Simulation summary

Within r2SCAN, a Mo<sub>i</sub> center in monoclinic hafnium dioxide (P2<sub>1</sub>/c) (spin state with total moment 1 μB for defect charge -3 and 0 μB for defect charge -4) (remark: one charge is never the lowest (negative U); one charge would lose its carrier to a band; such barriers missed their lab check, and real ones can be far lower) is found to have an E<sub>b</sub>,n (classical, CC diagram, q = -3 before capture) of 0.40 eV.

Within r2SCAN, interstitial Ti in wurtzite GaN (P63mc) (net spin 0 μB at charge +4 and 1 μB at charge +3) (remark: from an extrapolated curve; such barriers missed their lab check, and real ones can be far lower) is found to have an E<sub>b</sub>,n (classical, CC diagram, q = +4 before capture) of 0.73 eV.

Within HSE06, a P<sub>O</sub> center in alpha-quartz silicon dioxide (P3<sub>2</sub>21) (spin state with total moment 1 μB for defect charge +4 and 0 μB for defect charge +3, metastable form of the defect at charge +3) (remark: it has rearranged away from the named sites; one charge is never the lowest (negative U); a lower electronic state was found; an unsure charge correction; such barriers missed their lab check, and real ones can be far lower) is found to have a classical hole trapping barrier from configuration-coordinate potential energy curves, defect charge +3 before capture of 1.01 eV and a Marcus activation energy for hole capture by the defect in charge state +3 of 0.95 eV.

Within HISS, the (V<sub>O</sub> + V<sub>O</sub>) complex in InGaZnO<sub>4</sub> (IGZO) (P2/m) (cation-ordered cell, pair of O sites: 2 Ga + 2 Zn neighbours, average bond length 1.99 Å, and 2 Ga + 2 Zn neighbours, average bond length 1.99 Å, M = 1 μB at charge +1, M = 0 μB at charge 0, metastable structure in charge state +1) (remark: one charge is never the lowest (negative U); such barriers missed their lab check, and real ones can be far lower) is found to have an E<sub>b</sub>,n (classical, CC diagram, q = +1 before capture) of 0.00 eV, an electron capture barrier from Marcus theory (initial charge state +1) of 0.00 eV, a classical hole trapping barrier from configuration-coordinate potential energy curves, defect charge 0 before capture of 0.82 eV and a Marcus activation energy for hole capture by the defect in charge state 0 of 0.68 eV.

A Be<sub>Si</sub> center in 4H-silicon carbide (at a hexagonal (h) Si lattice site, total spin moment 1 μB in the -1 charge state and 0 μB in the -2 charge state) was studied in HISS (remark: from an extrapolated curve; such barriers missed their lab check, and real ones can be far lower), where its classical hole trapping barrier from configuration-coordinate potential energy curves, defect charge -2 before capture equals 0.37 eV.

An Al<sub>Si</sub> center in β-silicon nitride (spin state with total moment 1 μB for defect charge 0 and 0 μB for defect charge -1) was studied in HSE06 (remark: from an extrapolated curve; such barriers missed their lab check, and real ones can be far lower), where its classical hole trapping barrier from configuration-coordinate potential energy curves, defect charge -1 before capture equals 0.01 eV and its Marcus activation energy for hole capture by the defect in charge state -1 equals 0.01 eV.

A Sc<sub>Si</sub> center in diamond cubic silicon (Fd-3m) (spin state with total moment 0 μB for defect charge +1 and 1 μB for defect charge 0, metastable form of the defect at charge 0) was studied in DD-r²SCAN (remark: it has rearranged away from the named sites; from an extrapolated curve; such barriers missed their lab check, and real ones can be far lower), where its classical hole trapping barrier from configuration-coordinate potential energy curves, defect charge 0 before capture equals 0.23 eV.